Simulation summary

According to HSE06 + SOC, mobile holes (h⁺) in 1T-SnSeS has a peak relaxation-time-normalized power factor at 300 K of 12 ×10¹⁰ W/(m K² s), a peak relaxation-time-normalized power factor at 600 K of 32 ×10¹⁰ W/(m K² s) and a peak relaxation-time-normalized power factor at 900 K of 59 ×10¹⁰ W/(m K² s).
According to r²SCAN, MgBe₂Se₃ in #9 has a slope of Eg(T) at T = 300 K of -0.39 meV/K, a zero-point renormalisation (ZPR) of Eg of -143 meV, a band gap renormalization at 300 K of -212 meV, a ΔEg (0 K → 300 K) of -69 meV and an average ion-clamped dielectric constant of 5.20.